Computed values

formula, space group, case, method, bulk modulus K [GPa]
MgSnSSe, R3m, -, PET-OMAD-S (machine-learned potential), 61
Fe11Ni, P-6m2, -, PET-OMat-S (machine-learned potential), 163
ordered MgSn0.5Ge0.5O3, R3, -, rigid-ion Morse (force field), 165
ordered Ge0.125Si0.875, Pm, on the lattice of SnSi7, r²SCAN, 71